Simulation summary

amorphous HfO2 with 6.7 OH/nm², reaction O-H* + HfCl4 → O-HfCl3* + HCl at a full inhibitor layer of phenylphosphonic acid (bound by PhPO3H2 + OH* → PC6H5O3* + H* + H2O; 3.3 per nm²), in-plane cell area 1.19 nm²; ωB97M-V//r2SCAN+rVV10 (remark: not checked against measurements; one patch of a glass that a learned potential made); adsorbed-product state energy with respect to the isolated reactants -0.89 eV; reaction energy from the separated reactants to the separated products -1.21 eV
bare TiN(100) slab, reaction MoO2(acac)2 → C10H13MoO6* + H* (by C-H scission, with the H going to the surface's N; MoO2(acac)2 = bis(acetylacetonato)dioxomolybdenum), in-plane cell area 1.78 nm²; optB88-vdW//r2SCAN+rVV10 (remark: r2SCAN+rVV10 missed its lab check on barriers; crowded by its periodic images); ΔETS (vs. separated reactants) -3.87 eV
bare W(110), reaction [C8H17S]* + MoCl5 → Cl* + [C8H17S]MoCl4 at a full inhibitor layer of 1-octanethiol (bound by OctSH → C8H17S* + ½ H2; 6.1 per nm²), 1.48 nm² cell, gas at 10 Pa; transition-state theory on optB88-vdW//r2SCAN+rVV10 (remark: not checked against measurements; a higher saddle may lie on the way; from a constrained structure, not a true saddle; the adsorbed precursor is ionized, so this holds only at about one per cell; the top may be a constrained point on the way into the layer; with estimated vibrations); Arrhenius activation energy for reaction from the adsorbed state (400 °C) 3.36 eV; log10 of the forward rate constant from the adsorbed state (s⁻¹) at 400 °C -13.8
bare Ru(0001) surface, tricarbonyl(trimethylenemethane)ruthenium adsorbed on a full inhibitor layer of diethyl disulfide (bound by Et2S2 → 2 C2H5S*; 2.5 per nm²), 10 Pa gas pressure, 1.57 nm² cell; transition-state theory on rev-vdW-DF2//r2SCAN+rVV10 (remark: not checked against measurements; with estimated vibrations); log10 of the equilibrium fractional coverage of the molecular (non-dissociated) precursor state at 250 °C, ignoring its reactions -11.1